DFT results

Task: estimate the r2SCAN result for the (10-17) surface of CaBe4SiP2 (R-3m).
Answer: surface energy σ 0.8 J/m²